DFT results

reduced-density amorphous InGaZnO₄ (ρ = 4.75 g cm⁻³), Ga atom (bonded to 4 O at 1.84 to 1.86 Å), quenched, defect-free, sample ID 1 / DFT (r2SCAN) (remark: such values missed their lab check; a learned potential made the glass) / ⁷¹Ga quadrupolar coupling constant C_Q 17.0 MHz / asymmetry parameter η of the electric field gradient tensor 0.23